Calculated properties

According to hybrid DFT (HSE06), InGa2N2As in P3m1 has an electronic DOS in a window of about ±0.2 eV centered on the Fermi energy of 0.070 states/eV per atom, a G_H of 50.43 GPa, a Young's modulus (Voigt–Reuss–Hill average) of 132.0 GPa, an elastic stiffness c11 of 189.3 GPa, an elastic stiffness c12 of 79.23 GPa and an elastic stiffness c13 of 64.45 GPa.
According to PBEsol+D3(BJ), MgLaCuP2 in P3m1 (-0.8% (11-20) biaxial strain) has a calculated band gap E_g of 0.41 eV.
According to r²SCAN+rVV10, Hf2MnIr in Fm-3m has an electronic DOS in a window of about ±0.2 eV centered on the Fermi energy of 0.157 states/eV per atom.
According to hybrid DFT (HSE06), TaWV4 in Cmmm has a formation enthalpy of -0.01 eV/atom.
At the HSE12s level, Sn4SeS5 in Pm (remark: doubtful: it includes the strain energy of another functional's geometry) shows a ΔH_mix relative to Sn2Se3 (R-3m) and Sn2S3 (R-3m) of -0.318 meV/atom.
According to DFT-PBEsol, K3TlF4 in Pm-3m has a shear sound speed (polycrystalline) of 1.972 km/s and a Θ_D (elastic) of 243.7 K.
At the DFT (LDA) level, Os3RuSe8 in R-3 shows an electronic DOS in a window of about ±0.4 eV centered on the Fermi energy of 0.441 states/eV per atom.
At the PBEsol+D3 level, BaCaTe2 in R-3m shows a cell volume per atom of 35.6 Å³ per atom.